compound  system  theory  remark  result
hydroxylated (-111) surface of monoclinic HfO₂ with 2.3 terminal OH/nm² and 2.3 bridging OH/nm²  band of the rock of CH3 bonded to Si (the higher in wavenumber of 2 such; 3 modes per cell) at the reacting site after the step O-H* + SiMe2(NMe2)2 → O-SiMe2(NMe2)* + HNMe2, 1.3 nm² per periodic cell  r2SCAN+rVV10  not checked against measurements; the product may have lower forms  infrared band strength per cell for out-of-plane polarisation 44 km/mol
hydroxylated α-Al₂O₃(0001) slab bearing 15.3 bridging OH per square nanometer of surface  band of the bend of OH bonded to two Al (the 3rd highest in wavenumber of 3 such; one mode per cell) at the reacting site before the step O-H* + MoCl5 → O-MoCl4* + HCl, 1.4 nm² per periodic cell  PBEsol  not checked against measurements; less sure, as it couples to atoms that were held; rough, from few k-points  absolute IR intensity A per cell (E ∥ surface, both directions summed) 640 km/mol